First-principles data

TiO2:Sc,W (rutile, 2 Sc_Ti + 1 W_Ti in 16 f.u.), most stable ordering identified (Cm), optimized at zero stress, undistorted rutile axes labeled so that a ≤ b by PBEsol (remark: the same calculation in PBEsol on the r2SCAN+rVV10 structure missed its lab check; the rutile cell can't hold a distortion that may lower it) -> optical relative permittivity parallel to a 6.80, electronic dielectric constant ε∞ along b 6.80, cc component of the high-frequency dielectric tensor ε∞ 7.92
perovskite SrZrO3 with 2 Nd for Sr and 1 Sr vacancy in 8 formula units, lowest arrangement found, stress-free, space group Pm, pseudocubic axes a ≤ b ≤ c by PBEsol (remark: the same calculation in PBEsol on the r2SCAN+rVV10 structure missed its lab check) -> optical relative permittivity parallel to a 4.65, electronic dielectric constant ε∞ along b 4.68, cc component of the high-frequency dielectric tensor ε∞ 4.76
rutile TiO2 with 1 Dy for Ti and 1 F for O in 16 formula units, lowest arrangement found, stress-free, space group Cm, the ideal rutile cell's axes a ≤ b by LDA (remark: the same calculation in PBEsol on the r2SCAN+rVV10 structure missed its lab check; the rutile cell can't hold a distortion that may lower it) -> optical relative permittivity parallel to a 6.87, electronic dielectric constant ε∞ along b 6.83, cc component of the high-frequency dielectric tensor ε∞ 8.03
perovskite SrTiO3 with 2 Na for Sr and 1 O vacancy in 8 formula units, lowest arrangement found, stress-free, space group Pm, pseudocubic axes a ≤ b ≤ c by LDA (remark: the same calculation in PBEsol on the r2SCAN+rVV10 structure missed its lab check; its symmetry isn't settled) -> optical relative permittivity parallel to a 6.16, electronic dielectric constant ε∞ along b 6.07, cc component of the high-frequency dielectric tensor ε∞ 5.87
anatase-type TiO2 with Ti-site co-doping by 4 Zn and 8 Sb per 12 formula units, lowest-energy configuration found, zero stress, space group Cm, ideal anatase axes with a ≤ b by PBEsol on r²SCAN+rVV10 geometries (remark: this method missed its lab check) -> optical relative permittivity parallel to a 4.51, electronic dielectric constant ε∞ along b 4.58, cc component of the high-frequency dielectric tensor ε∞ 4.41
Sr4Ti3O10:Hf (Ruddlesden-Popper structure, 2 Hf in place of Ti per 2 f.u.), most stable configuration found, zero-stress relaxation, SG P21/c, axes a ≤ b as in the ideal Ruddlesden-Popper cell by PBEsol on r²SCAN+rVV10 geometries (remark: this method missed its lab check; the Ruddlesden-Popper cell can't hold tilts that may lower it; its symmetry isn't settled) -> optical relative permittivity parallel to a 5.19, electronic dielectric constant ε∞ along b 5.19, cc component of the high-frequency dielectric tensor ε∞ 5.06
perovskite CaTiO3 with 1 Na for Ca and 1 Ta for Ti in 8 formula units, one quasi-random cell, stress-free, space group P1, pseudocubic axes a ≤ b ≤ c by PBEsol (remark: the same calculation in PBEsol on the r2SCAN+rVV10 structure missed its lab check) -> optical relative permittivity parallel to a 6.02, electronic dielectric constant ε∞ along b 5.99, cc component of the high-frequency dielectric tensor ε∞ 5.90
anatase-type TiO2 containing 1 interstitial H and 1 Ti-site Bi for every 16 formula units, lowest-energy configuration found, zero stress, space group Pm, axes of the ideal anatase cell with a ≤ b by PBEsol (remark: the same calculation in PBEsol on the r2SCAN+rVV10 structure missed its lab check) -> optical relative permittivity parallel to a 6.71, electronic dielectric constant ε∞ along b 6.55, cc component of the high-frequency dielectric tensor ε∞ 6.13